Calculations on an O-back-bonded Si dangling bond (two Si neighbours plus one O) near SiO2 on Si(001), model 3 (0.7 Å into the Si from interface 2, total charge 0, reaction: Si-H + HF → Si-F + H2) with r²SCAN (remark: one path at one site in one model; an end point may not be fully relaxed; not checked against measurements) yield an energy of the initial state relative to the neutral passivated site alone and HF in the gas of 0.00 eV, an energy of the transition state relative to the neutral passivated site alone and HF in the gas of 1.22 eV and a reaction energy from separated reactants to separated products of -1.14 eV.